First-principles data

crystal & space group & method & remark & formation energy [eV/atom] \\
\hline
Hg$_{2}$Zn$_{4}$SSe$_{5}$ & No. 8 & LDA & doubtful: it includes the strain energy of another functional's geometry & -0.45 \\
GdScSi & No. 139 & r2SCAN & doubtful: it includes the strain energy of another functional's geometry & -0.73 \\
La$_{2}$FeAlO$_{6}$ & No. 87 & r²SCAN+rVV10 & not the ground state; doubtful: it includes the strain energy of another functional's geometry & -3.25 \\
Zn$_{5}$S$_{2}$SeTe$_{2}$ & No. 8 & PET-MAD-S 1.6 (machine-learned potential) & - & -0.78 \\
RbCl$_{3}$ & No. 166 & r²SCAN+rVV10 & - & -1.20 \\
HfTi4C5 & I4/mmm & PET-MAD-S 1.6 (machine-learned potential) & - & -1.03 \\
AgIn$_{8}$ & No. 139 & HSE06 & doubtful: it includes the strain energy of another functional's geometry & 0.01 \\
BaSr$_{3}$Pd$_{2}$Ag$_{6}$Ga$_{8}$ & No. 42 & PBEsol & - & -0.40 \\
BeGeAs2 & I-42d & MACE-MPA-0 (machine-learned potential) & - & -0.18 \\
Ba$_{3}$SrPBr$_{5}$ & No. 44 & r2SCAN & - & -2.32 \\
Ti$_{2}$TaCo$_{3}$ & No. 74 & r2SCAN & - & -0.22 \\
BaAu$_{4}$As$_{2}$ & No. 12 & HSE06 & doubtful: it includes the strain energy of another functional's geometry & -0.33 \\
CoAl$_{6}$Si$_{2}$ & No. 189 & HSE06 & - & -0.11 \\
SrCrNiP$_{2}$ & No. 119 & r2SCAN & - & -0.82 \\
NiRe$_{2}$O$_{8}$ & No. 164 & rVV10 & - & -1.63 \\
Mg$_{2}$Ir$_{2}$Al & No. 71 & r2SCAN & - & -0.58 \\